Computed values

formula; space group; case; method; remark; result
ordered CdTe0.25Se0.75; Pmm2, #25; (010) face, CdSe-terminated, with CdSe and CdTe beneath, from the bulk band edges; HSE06; -; valence band maximum below the vacuum level 5.97 eV
In8IrO8; Fm-3m, #225; (331) face, O-terminated, with a half layer of In, O, 2 O, a half layer of In and Ir beneath; r2SCAN; -; directionally averaged tensile surface stress 0.8 N/m
Ba2InIrO6; C2/m, #12; (100) face, terminated by BaO (out of Ba2InIrO), with 2 O, BaInIr (out of Ba2InIrO) and O beneath, from the bulk band edges; r2SCAN; -; EA 2.96 eV
Ba3Si4P6; P21/m, #11; N dopant on a P site, site 4f at 0.29 0.0 0.18, in the growth that favours it most; r2SCAN with HSE06 band edges; -; defect formation energy of the 0 charge state for E_F at the valence band edge 1.23 eV
BaMo4O8(PO4)2; I-42m, #121; native O interstitial; r2SCAN with HSE06 band edges; further charges may be stable; "(0/-) thermodynamic transition level above the valence band edge 1.83 eV; (0/-) thermodynamic transition level below the conduction band edge 1.38 eV; (-/2-) thermodynamic transition level above the valence band edge 2.93 eV; (-/2-) thermodynamic transition level below the conduction band edge 0.29 eV"
La2TeS2; P-3m1; (10-10) surface, ending in half a plane of Te over LaS; r2SCAN+rVV10; -; directionally averaged tensile surface stress 0.2 N/m
ordered BaZr0.75Ti0.25O3; I4mm, #107; Ba_i migration, ion charge: 2, path: the easiest; HSE06 on a learned potential's paths; -; migration energy 0.16 eV
antifluorite Na2Se; Fm-3m; F on Se's site, in the growth that favours it most; r2SCAN+rVV10 with HSE06 band edges; -; "defect formation energy of the +1 charge state for E_F at the valence band edge -1.17 eV; defect formation energy of the 0 charge state for E_F at the valence band edge 1.34 eV; defect formation energy of the -1 charge state for E_F at the valence band edge 4.61 eV"
WMnIr6; P4/mmm, #123; (100) face, terminated by a half layer of MnIr, with 2 Ir beneath; r2SCAN; -; "outward relaxation of surface Mn atoms relative to the slab center -0.04 Å; outward relaxation of surface Ir atoms relative to the slab center -0.16 Å"
ordered Mg0.5Cd0.25Zn0.25Se; I-42m, #121; Li dopant on a Mg site; r2SCAN+rVV10 with HSE06 band edges; further charges may be stable; "(0/-) thermodynamic transition level above the valence band edge 0.67 eV; (0/-) thermodynamic transition level below the conduction band edge 2.05 eV"
Cu2ZnSiSe3.583S0.417; Pmn21, #31; randomly mixed alloy; r2SCAN; -; "mixing energy per atom (ΔE_mix) 3.2 meV/atom; alloy interaction parameter 0.069 eV per shared site; mass density 5.17 g/cm3; volume expansion relative to Vegard's rule 0.0 %"
BaAgP3O9; P212121; F on O's site, site 4a at 0.12 0.8 0.89, in the growth that favours it most; r2SCAN with HSE06 band edges; -; ΔH_f (E_F = E_VBM + E_g/2) 1.90 eV
SrSb2F12; P-1, #2; O dopant on a F site, site 2i at 0.44 0.79 0.09; HSE06; -; "(0/-) thermodynamic transition level above the valence band edge 4.17 eV; (0/-) thermodynamic transition level below the conduction band edge 3.07 eV"
ordered Sn0.5Ge0.5O2; Cmmm, #65; O vacancy defect, site 4i at 0 0.32 0, in the growth that favours it most; r2SCAN with HSE06 band edges; -; ΔH_f (E_F = E_VBM + E_g/2) -0.53 eV
NaZnPO4; P21/c; Mg on Na's site; r2SCAN with HSE06 band edges; further charges may be stable; emission FWHM at 300 K for hole capture in charge state 0 0.96 eV
hcp Ru; -; diffusion of Ru-site Sn via Ru vacancies; r2SCAN; -; "migration energy along at least the [1 0 0] direction 2.59 eV; highest saddle-point energy for solute jumps 0.91 eV; upper bound on the 3D migration barrier 2.63 eV; Q_d 4.86 eV; vacancy formation energy E_f 2.89 eV; solute–vacancy pair binding energy (negative = repulsive) 0.62 eV"